First-principles data

1. a-In-Zn-O (cation ratio In:Zn = 5:1), In atom (bonded to 6 O at 2.09 to 2.61 Å), defect-free, quenched sample 3: LAK on r2SCAN geometries (remark: such values missed their lab check, which had only other elements; a learned potential made the glass) ¹¹⁵In nuclear quadrupole coupling constant (C_Q) -254 MHz